Q: What does DFT (PBEsol) give for Al4SbAs3 [P-43m] (remark: doubtful)?
A: The static permittivity is 13.

Task: estimate the DFT (PBE) result for rutile HfO2 [P42/mnm] ((001) in-plane biaxial strain of -1%).
Answer: static permittivity 27
In experiments on unstrained HfO2 (phase not stated), the static permittivity is 24.